{"compound": "Ni4AlAs3 (nickel aluminum arsenide)", "space_group": "P-6m2, hexagonal", "method": "SCAN+rVV10", "density of states within about 0.2 eV of the Fermi energy [states/eV per atom]": 0.537}
{"compound": "AgAuSn8", "space_group": "C222", "system": "+1% biaxial strain in the (100) plane", "method": "HSE06 hybrid DFT", "density of states within about 0.2 eV of the Fermi energy [states/eV per atom]": 0.406, "average in-plane normal stress (+ tensile, − compressive) [GPa]": 0.786}
{"compound": "Y3Co2Ga", "space_group": "P4/mmm", "system": "-2.25% biaxial strain in the (001) plane", "method": "HLE17", "density of states within about 0.2 eV of the Fermi energy [states/eV per atom]": 0.503, "spin polarisation in the vicinity of the Fermi level [%]": -8.22, "maximum atom-resolved spin moment [μ_B]": 1.465}
{"compound": "intermetallic TaRhCo4", "space_group": "F-43m, cubic", "method": "DFT (PBEsol)", "density of states within about 0.2 eV of the Fermi energy [states/eV per atom]": 1.607, "spin polarisation in the vicinity of the Fermi level [%]": -62.45, "arithmetic mean of the Voigt and Reuss shear moduli [GPa]": 101.8, "Young's modulus (Voigt–Reuss–Hill average) [GPa]": 268.5, "C11 [GPa]": 379.2, "C12 [GPa]": 181.8}
{"compound": "CoPdGe2Si2", "space_group": "R-3m", "method": "r2SCAN meta-GGA", "density of states within about 0.2 eV of the Fermi energy [states/eV per atom]": 0.250, "ħω_p (directional average) [eV]": 4.572, "bare in-plane plasma frequency ωp,ab [eV]": 5.152, "c-axis unscreened plasma energy [eV]": 3.100, "ρ0λ averaged over transport directions [10⁻¹⁶ Ω m²]": 17.33, "basal-plane ρλ [10⁻¹⁶ Ω m²]": 14.18}
{"compound": "WRu3Al2", "space_group": "P4/mmm", "system": "+2% biaxial strain in the (100) plane, other dimensions held", "method": "HISS", "density of states within about 0.2 eV of the Fermi energy [states/eV per atom]": 0.254, "average in-plane normal stress (+ tensile, − compressive) [GPa]": 10.98}
{"compound": "LaOs2Si2 (lanthanum osmium silicide)", "space_group": "I4/mmm, tetragonal", "method": "PBEsol+SOC", "density of states within about 0.2 eV of the Fermi energy [states/eV per atom]": 0.508}
{"compound": "ordered Al0.5Ga1.5NAs", "space_group": "P3m1, trigonal", "system": "at p = 4 GPa", "method": "HSE06 hybrid DFT", "density of states within about 0.2 eV of the Fermi energy [states/eV per atom]": 0.056}